Within DFT-r2SCAN, La3CuSnS7 (space group P63) is found to have an average volume per atom of 23.6 Å3/atom.
Within r2SCAN+rVV10, NaPtSb (space group P6_3mc) is found to have an average volume per atom of 19.7 Å3/atom.